Simulation summary

MgSe0.8125S0.1875/CdSe0.125S0.875 heterostructure, pseudomorphic on ZnS0.3125Te0.6875(001) / HSE06 with spin–orbit coupling / electron barrier from the first layer into the second -1.272 eV / hole barrier from the first layer into the second -0.378 eV / calculated first layer's gap 3.612 eV / calculated second layer's gap 1.963 eV